Simulation summary

tetragonal Al$_{2}$Zr$_{2}$S$_{2}$F$_{7}$ (I4/mmm), (110) surface
functional: r2SCAN meta-GGA
work function Φ: 5.1 eV

tetragonal barium iridium silicide BaIrSi$_{3}$ (I4mm), (110) surface
functional: r2SCAN meta-GGA
work function Φ: 3.4 eV

Sc7Pd40Sn8Si (I4/mmm), (001) surface
functional: r2SCAN meta-GGA
work function Φ: 4.7 eV

Ba3Bi2O (Cmcm), (130) surface
functional: r2SCAN+rVV10
work function Φ: 3.4 eV

Nb3Pd2Se2S4 (R3m), (0001) surface
functional: r2SCAN meta-GGA
work function Φ: 5.5 eV

orthorhombic Sc$_{4}$SiS$_{2}$ (Cmcm), (023) surface
functional: r2SCAN meta-GGA
work function Φ: 3.1 eV

rhombohedral Lu$_{3}$Pd$_{4}$ intermetallic (R$\bar{3}$), (4$\bar{3}$$\bar{1}$1) surface
functional: r2SCAN+rVV10
work function Φ: 3.7 eV

orthorhombic Sc$_{2}$Os intermetallic (Pnma), (112) surface
functional: r2SCAN meta-GGA
work function Φ: 3.5 eV

tetragonal Ni$_{2}$CuAl intermetallic (I4/mmm), (112) surface, spin-unpolarized
functional: r2SCAN meta-GGA
work function Φ: 4.9 eV

Mo2N (I41/amd), (101) surface
functional: r2SCAN meta-GGA
work function Φ: 3.9 eV
experiment: Mo2N (phase not stated): work function 5.33 eV

orthorhombic zirconium tungsten nitride Zr$_{15}$WN$_{16}$ (Cmmm), (110) surface
functional: r2SCAN meta-GGA
work function Φ: 2.1 eV

hexagonal yttrium germanide Y$_{5}$Ge$_{3}$ (P6$_{3}$/mcm), (11$\bar{2}$2) surface
functional: r2SCAN meta-GGA
work function Φ: 3.2 eV